KAsF6 [R-3] (+3% [0001] uniaxial strain, lateral dimensions fixed) was studied in DD-PBE0, where its calculated energy band gap equals 12.44 eV.